Calculated properties

When Eu2Zn3In [Cm] is calculated with PBEsol, the mean nearest-neighbour (NN) distance of indium for a coordination number of 10 is 3.075 Å and the mean nearest-neighbour (NN) distance of zinc for a coordination number of 10 is 3.045 Å.
When Cd1 Ga1 In1 Zr5 [Ima2] is calculated with r2SCAN, the mean nearest-neighbour (NN) distance of indium for a coordination number of 10 is 3.083 Å.